When the Vac_Mg^{0} defect (4-fold site) in Ag4YMg6 (#187) (33-atom cell, μi = μi(pure element)) is calculated with r²SCAN+rVV10 (remark: doubtful: it includes the strain energy of another functional's geometry), the formation energy E_f is 1.18 eV.
When the Vac_Ti^{0} defect (site 2 of 2) in GaTi6Si (#187) (24-atom cell, μi = μi(pure element)) is calculated with r²SCAN-L (remark: doubtful: it includes the strain energy of another functional's geometry), the formation energy E_f is 1.63 eV.
We ran optPBE-vdW on the Vac_Br^{0} defect in K3OBr (#127) (30-atom cell, μi = μi(pure element)) (remark: doubtful: it includes the strain energy of another functional's geometry) and found that its formation energy E_f is 4.58 eV.
When the Vac_O^{0} defect (site 6 of 6) in Zn4CdMgO6 (#6) (24-atom cell, μi = μi(pure element)) is calculated with LDA (remark: doubtful: it includes the strain energy of another functional's geometry), the formation energy E_f is 3.63 eV.